DFT results

Task: estimate the r2SCAN result for an O atom (bonded to 1 In, 2 Ga and 1 Zn; 3.76 Å from the defect) at an O vacancy (charge 0; the missing O was bonded to 1 In, 1 Ga and 1 Zn; nearest metals In at 1.8 Å, Zn at 1.9 Å, Ga at 2.3 Å, In at 2.9 Å and In at 3.5 Å) in amorphous InGaZnO4 (remark: such values missed their lab check; a learned potential made the glass).
Answer: ¹⁷O QCC (C_Q) -3.24 MHz and electric field gradient asymmetry parameter 0.32

Q: What does HSE06 on r2SCAN geometries give for an O atom (bonded to 3 In and 1 Ga; 3.90 Å from the defect) at an O vacancy holding two H (charge 0; as two H on metals; the missing O was bonded to 2 In and 2 Zn; nearest metals Zn at 1.8 Å, In at 2.2 Å, In at 2.4 Å, Zn at 3.0 Å and Ga at 3.4 Å) in amorphous In-Ga-Zn oxide (In:Ga:Zn = 1:1:2) (remark: such values missed their lab check; a learned potential made the glass)?
A: The ¹⁷O QCC (C_Q) is 3.42 MHz.

Q: What does r2SCAN give for an O atom (neighbours Zn at 2.00 Å (which has 3 O), In at 2.06 Å (5 O), In at 2.11 Å (5 O); 2.92 Å from the defect) at an O vacancy (charge 0; the missing O was bonded to 3 In and 1 Zn; nearest metals Zn at 1.8 Å, In at 1.9 Å, In at 2.1 Å, In at 2.2 Å and In at 3.6 Å) in amorphous InGaZnO_x (In/Ga/Zn molar ratio 2/1/1) (remark: such values missed their lab check; a learned potential made the glass; includes a lasting rearrangement of the glass)?
A: The ¹⁷O QCC (C_Q) is 3.39 MHz and the electric field gradient asymmetry parameter is 0.43.